Calculated properties

According to r2SCAN with HSE06 band edges, a Bi vacancy (VBi) in BiRhS (P2₁3) (remark: further charges may be stable) has an acceptor ionization energy (0/−1) of 0.69 eV and a (0/−1) CTL below the CBM of 0.25 eV. At the DFT (r2SCAN) level, the 193Ir Mössbauer spectrum of Y₂Ir₂Si₂C (C2/m) shows an electric quadrupole splitting at the iridium nucleus of -1.58 mm/s, an EFG tensor eigenvalue V_zz for Ir of -9.39 ×10²¹ V/m² and a (V_xx − V_yy)/V_zz at the Ir site of 0.76. According to r2SCAN+D3, a-Sb₂₀Se₈₀ (at.%) (remark: a learned potential made the glass; the network and its density may be an artifact of the potential) has an energy of formation (E_form) of -0.036 eV/atom. According to DFT (r2SCAN), the 193Ir Mössbauer spectrum of Ca₂Ir₂Cu (Immm) has an electric quadrupole splitting at the iridium nucleus of 1.66 mm/s, an EFG tensor eigenvalue V_zz for Ir of 10.6 ×10²¹ V/m² and a (V_xx − V_yy)/V_zz at the Ir site of 0.26. At the DFT (r2SCAN) level, CaAgAuSi₂ (I-4m2) shows an EFG tensor eigenvalue V_zz for Au of -5.11 ×10²¹ V/m², a (V_xx − V_yy)/V_zz at the Au site of 0.00, an absolute value of eQV_zz/h at the gold nucleus of 67.5 MHz, a highest NQR transition frequency for Au of 33.8 MHz and a (V_xx − V_yy)/V_zz at the Si site of 0.29. At the r2SCAN+SOC level, free holes in Ge₄As₂Te₇ (R-3m) (remark: The undoped crystal's own electrons and holes change the coefficient by 10 μV/K or more up to 10¹⁸ per cm³ at 300 K, up to 10¹⁹ at 600 K and up to 10²⁰ at 900 K, and the second set's often at heavier doping and lower temperature too. Those values hang on the gap, and on giving electrons and holes the same relaxation time. r2SCAN can close a real gap) shows a Seebeck coefficient at 900 K and a carrier concentration of 1e+18 cm⁻³ of 63 μV/K, a Seebeck coefficient at 900 K and a carrier concentration of 1e+19 cm⁻³ of 79 μV/K and a Seebeck coefficient at 900 K and a carrier concentration of 1e+20 cm⁻³ of 164 μV/K. At the DFT (r2SCAN) level, the 193Ir Mössbauer spectrum of IrPdSb₄ (P2₁/c) shows an electric quadrupole splitting at the iridium nucleus of -1.28 mm/s, an EFG tensor eigenvalue V_zz for Ir of -7.50 ×10²¹ V/m² and a (V_xx − V_yy)/V_zz at the Ir site of 0.84. At the DFT (r2SCAN) level, amorphous 71.6TiO2·8.5Bi2O3·14.8SiO2·5.1Nb2O5 (remark: a learned potential made the glass) shows a static relative permittivity of 26.709. At the r2SCAN+rVV10 with HSE06 band edges level, Au(111) on LiAlO2(100) (γ-LiAlO2 structure) shows an electron injection barrier of 3.57 eV. At the G0W0@HSE06 level, Ba₂ZnV₂O₈ (P2₁/c) (r2SCAN-optimized structure) shows a computed band gap of 6.08 eV. According to hybrid DFT (HSE06), C in an interstitial position (Cᵢ) in a-Ti₃₃.₃₃O₆₆.₆₇ (at.%) (mean of the individual site values) (remark: this method failed its lab check; a learned potential made the glass) has a (+3/+2) CTL above the VBM of 2.97 eV, a (+3/+2) CTL below the CBM of 1.27 eV, a (+4/+2) CTL above the VBM of 3.15 eV, a (+4/+2) CTL below the CBM of 1.09 eV, a (+2/0) CTL above the VBM of 3.57 eV and a (+2/0) CTL below the CBM of 0.67 eV. At the r2SCAN+SOC level, Li₄FeGeO₆ (C2) shows a MAE density of 0.048 MJ/m³ and a magnetocrystalline anisotropy (MCA) of 0.030 meV per magnetic atom. At the DFT (r2SCAN) level, KAuS₅ (Ibam) shows an EFG tensor eigenvalue V_zz for Au of -48.9 ×10²¹ V/m², a (V_xx − V_yy)/V_zz at the Au site of 0.14, an absolute value of eQV_zz/h at the gold nucleus of 647 MHz and a highest NQR transition frequency for Au of 325 MHz. At the r2SCAN+SOC level, potassium gadolinium tungstate (C2/c) shows an orbital magnetic moment of gadolinium with spins along [0.89 0 1] of 0.015 Bohr magnetons and a Gd orbital moment for magnetization along the b axis of 0.013 Bohr magnetons. At the r2SCAN+rVV10 with HSE06 band edges level, BiTeBr on SnSe2 shows a barrier height for electrons going from SnSe₂ to BiTeBr of -0.633 eV. According to r2SCAN+SOC, ZrTiSe₃ (C2/m) has an orbital magnetic moment of titanium with spins along [0.19 0 1] of -0.021 Bohr magnetons. According to r2SCAN+SOC, BaLaMnSe₄ (Cmcm) has a Mn orbital moment for magnetization along the b axis of 0.028 Bohr magnetons and an orbital moment of Mn for c-axis magnetisation of 0.021 Bohr magnetons. According to r2SCAN with HSE06 band edges, a substitutional O impurity at the N site (ON) in Mg₂ZnN₂ (I4/mmm) (remark: further charges may be stable) has a (+1/0) CTL above the VBM of 1.29 eV. At the r2SCAN with HSE06 band edges level, a substitutional Nb impurity at the Mo site (NbMo) in In₂MoO₆ (P4₂/mnm) (growth conditions most conducive to defect formation) shows a defect formation enthalpy with the Fermi energy at midgap of 1.03 eV. According to r2SCAN+U, T′-type La326 has a computed smallest valence-to-conduction band separation at the same k-point of 1.71 eV. At the DFT (r2SCAN) level, Mg₂AgN (Cmcm) shows a visible light transmittance of a 10 nm film of 45 %. According to DFT (r2SCAN), MoMnPt2 (P4/mmm) has an EFG tensor eigenvalue V_zz for Pt of 0.35 ×10²¹ V/m² and a (V_xx − V_yy)/V_zz at the Pt site of 0.00. At the DFT (r2SCAN) level, Y₂RhPtSi₄ (Amm2) shows a (V_xx − V_yy)/V_zz at the Rh site of 0.23, an EFG tensor eigenvalue V_zz for Pt of 3.30 ×10²¹ V/m² and a (V_xx − V_yy)/V_zz at the Pt site of 0.36. At the hybrid DFT (HSE06) level, a Cu interstitial (Cuᵢ) in Y₃CuO₆ (P-1) (remark: further charges may be stable) shows a (+2/+1) CTL above the VBM of 0.79 eV and a (+2/+1) CTL below the CBM of 1.46 eV. According to r2SCAN with HSE06 band edges, a substitutional Al impurity at the Sn site (AlSn) in SnGeO₄ (Cmmm) (growth conditions most conducive to defect formation) (remark: further charges may be stable) has an E_form at the VBM (q = 0) of 1.39 eV. At the r2SCAN+rVV10 level, NaAl₂Br₈ (C2/m) shows a total magnetic moment per atom of 0.00 μ_B/atom. According to r2SCAN with HSE06 band edges, a substitutional Nb impurity at the Ti site (NbTi) in LN-type zinc metatitanate (growth conditions most conducive to defect formation) (remark: further charges may be stable) has an E_form at the VBM (q = +1) of -3.21 eV. At the DFT (r2SCAN) level, TaRuPt2 (P4/mmm) shows an EFG tensor eigenvalue V_zz for Pt of 6.53 ×10²¹ V/m² and a (V_xx − V_yy)/V_zz at the Pt site of 0.35. According to DFT (r2SCAN), Sc₄NiIrCu₂ (R-3m) has an EFG tensor eigenvalue V_zz for Ir of -2.01 ×10²¹ V/m², a (V_xx − V_yy)/V_zz at the Ir site of 0.00, an absolute value of eQV_zz/h at the iridium nucleus of 39.7 MHz and a highest NQR transition frequency for Ir of 19.9 MHz. At the DFT (r2SCAN) level, Pr₂AuP₃ (Pnma) shows an EFG tensor eigenvalue V_zz for Au of 36.8 ×10²¹ V/m², a (V_xx − V_yy)/V_zz at the Au site of 0.32, an absolute value of eQV_zz/h at the gold nucleus of 486 MHz and a highest NQR transition frequency for Au of 247 MHz. At the DFT (r2SCAN) level, TbPd2Si2 (I4/mmm) shows a spectral extent of optical hyperbolicity of 0.00 eV. According to r2SCAN+SOC, FePd₅Te (P4/mmm) has a MAE density of -0.073 MJ/m³ and a magnetocrystalline anisotropy (MCA) of -0.053 meV per magnetic atom.